Computed values

RbK2CoH6 [Fm-3m] | r2SCAN | calculated band gap: 2.65 eV
MgTiPd2Sb2 [I-42d] | r²SCAN with spin–orbit coupling | spin-orbit splitting energy Δ_0 of the valence band: 0.12 eV | spin splitting of the valence band: 0.00 meV | valence-band spin-splitting coefficient α: 0.06 eV Å | SOC-induced conduction-band spin splitting: 0.00 meV
Ta2Cr4C3As3 [C2/c] | r2SCAN | plasma frequency: 1.50 eV | √⟨v_F²⟩: 1.55 ×10⁵ m/s | ρ_0λ product: 35.8 ×10⁻¹⁶ Ω m² | plasma frequency along the direction where it is lowest: 1.28 eV | largest principal value of ω_p: 1.70 eV | resistivity–mean free path product along the best axis: 30.9 ×10⁻¹⁶ Ω m²
Fe2Pt [Fd-3m] | r2SCAN | site-projected magnetic moment of Fe: 2.90 Bohr magnetons | site-projected magnetic moment of Pt: 0.38 Bohr magnetons
Y5Zr3 [Cmmm] | r2SCAN | shortest Y–Zr bond length: 3.27 Å | smallest zirconium–zirconium separation d_min: 3.27 Å | smallest yttrium–yttrium separation d_min: 3.40 Å
KAsP2S6 [P21] | r²SCAN+rVV10 shifted to the HSE06 gap | lowest photon energy with direct absorption coefficient α_dir ≥ 1 μm⁻¹: 3.23 eV | calculated optical absorption onset relative to E_g: 0.06 eV | lowest photon energy with direct absorption coefficient α_dir ≥ 10 μm⁻¹: 3.63 eV | α at 589 nm (direct transitions only): 0.00 per μm | η_max of an ideal 0.5 μm thick solar cell (direct transitions only): 2.5 %
BaLa3Ru [C2/m], 99Ru Mössbauer spectroscopy | r2SCAN | Ru isomer shift δ (vs. Ru metal): 0.24 mm/s | Ru quadrupole interaction eQV_zz: 0.57 mm/s | main component V_zz of the EFG tensor at Ru: 7.32 ×10²¹ V/m² | asymmetry parameter of the electric field gradient at Ru: 0.85
Ca2NiPt4Ge3 [P-4m2] | r2SCAN | electron occupation of the 4p subshell per germanium atom: 3.1 | occupied Ge 4p band centre relative to E_F: -4.10 eV
Ca2IrN2 [I4/mmm] | r2SCAN | density of states at the Fermi level with spin-orbit coupling: 0.40 per eV per atom | cohesive energy E_c including the spin-orbit interaction: 4.84 eV atom⁻¹
Ag2PbInCl8 [P2/m] | r²SCAN+rVV10 | V/N: 26.0 A^3/atom
Ra2ZrSnO6 [Fm-3m] | r²SCAN shifted to the HSE06 gap | long-wavelength refractive index: 2.02 | high-frequency dielectric constant: 4.07 | refractive index at 589 nm: 2.05 | Abbe number (ν_d): 42 | lowest photon energy with direct absorption coefficient α_dir ≥ 1 μm⁻¹: 6.05 eV | calculated optical absorption onset relative to E_g: 0.55 eV
K3Na3MnI8 [R-3m] | r²SCAN+U+rVV10 | V/N: 38.8 A^3/atom